PBEsol on HSE06 geometries run on rutile GeO2 [#136], Fe_Ge defect, charge -1, spin 5/2, about D2h symmetry, nucleus: Fe with 6 O at 1.96 to 1.99 Å, part of the defect and with the most spin (remark: transition-metal guests' couplings missed their lab check; the orbital term is left out, and may be large) finished: isotropic ⁵⁷Fe hyperfine coupling constant A_iso = -16.3 MHz, ⁵⁷Fe dipolar hyperfine parameter A_dip (A∥ = A_iso + 2A_dip) = -0.26 MHz
HSE run on 2H-AlN, Fe_Al defect, charge 0, spin 5/2, about C3v symmetry, nucleus: Fe with 4 N at 1.95 to 1.97 Å, part of the defect and with the most spin (remark: transition-metal guests' couplings missed their lab check; the orbital term is left out, and may be large) finished: isotropic ⁵⁷Fe hyperfine coupling constant A_iso = -15.2 MHz, ⁵⁷Fe dipolar hyperfine parameter A_dip (A∥ = A_iso + 2A_dip) = 0.03 MHz
r2SCAN on HSE06 geometries run on β-Ga2O3 [C2/m], Fe on Ga's site next to Zn on Ga's site, charge +1, spin 3/2, on the Ga site with 4 O at a mean 1.84 Å and the Ga site with 6 O at a mean 2.00 Å, about C1 symmetry, nucleus: Fe with 6 O at 1.72 to 2.00 Å, part of the defect and with the most spin (remark: transition-metal guests' couplings missed their lab check; the ground state is unsure; the orbital term is left out, and may be large) finished: isotropic ⁵⁷Fe hyperfine coupling constant A_iso = -11.6 MHz, ⁵⁷Fe dipolar hyperfine parameter A_dip (A∥ = A_iso + 2A_dip) = 0.89 MHz
DD-PBE0 on HSE06 geometries run on wurtzite GaN, Li_Ga–Fe_Ga, charge 0, spin 5/2, about C1 symmetry, nucleus: Fe with 4 N at 1.85 to 1.95 Å, part of the defect and with the most spin (remark: transition-metal guests' couplings missed their lab check; the ground state is unsure; may be spin-contaminated; the orbital term is left out, and may be large) finished: isotropic ⁵⁷Fe hyperfine coupling constant A_iso = -11.8 MHz, ⁵⁷Fe dipolar hyperfine parameter A_dip (A∥ = A_iso + 2A_dip) = -1.32 MHz
DD-PBE0 on HSE06 geometries run on rutile TiO2 [P42/mnm], Fe on Ti's site, charge -1, spin 5/2, about D2h symmetry, nucleus: Fe with 6 O at 2.00 to 2.02 Å, part of the defect and with the most spin (remark: transition-metal guests' couplings missed their lab check; the orbital term is left out, and may be large) finished: isotropic ⁵⁷Fe hyperfine coupling constant A_iso = -18.9 MHz, ⁵⁷Fe dipolar hyperfine parameter A_dip (A∥ = A_iso + 2A_dip) = -0.08 MHz